Simulation summary

## Mg<sub>4</sub>O<sub>8</sub>TiZr (space group C2/m)
rigid-ion Morse (force field) results
volume: 12 Å³ per atom

## NiPtRu<sub>2</sub> (space group P-6m2)
GGA-PBEsol results
calculated band gap: 0.0 eV